Calculated properties

r2SCAN+rVV10 run on Si(110) slab with one H adsorbed on each Si atom of the top layer, reaction GeCl4 → GeCl3* + Cl* (opening one of the surface's Si-Si bonds), cell footprint 1.25 nm² (remark: a structure isn't fully relaxed) finished: Ge-Si distance at the transition state (a bond that the reaction forms) = 2.69 Å, Cl-Si distance at the transition state (a bond that the reaction forms) = 2.24 Å, Ge-Cl distance at the transition state (a bond that the reaction breaks) = 2.68 Å, Si-Si distance at the transition state (a bond that the reaction breaks) = 2.58 Å, lower bound on the transition state's imaginary frequency = 172 cm-1